Calculated properties

Q: What does PET-OMat-S+D3(BJ) (machine-learned potential) give for rock-salt BaS ((111) in-plane biaxial strain of -1.5%)?
A: The energy relative to the unstrained cell is 3.130 meV/atom and the mean in-plane stress, positive in tension is -1.050 GPa.

Task: estimate the DFT (PBEsol) result for fluorite-type SrCl2 in Fm-3m (+1% biaxial strain in the (110) plane).
Answer: energy relative to the unstrained cell 0.777 meV/atom and mean in-plane stress, positive in tension 0.539 GPa

Q: What does DFT (PBE) give for zinc-blende GaAs ((001) in-plane biaxial strain of -2%)?
A: The energy relative to the unstrained cell is 6.552 meV/atom and the mean in-plane stress, positive in tension is -2.265 GPa.

Task: estimate the DFT (PBEsol) result for antifluorite Li2S in Fm-3m (-2% uniaxial strain along [111]).
Answer: energy relative to the unstrained cell 1.751 meV/atom and uniaxial stress, positive in tension -1.679 GPa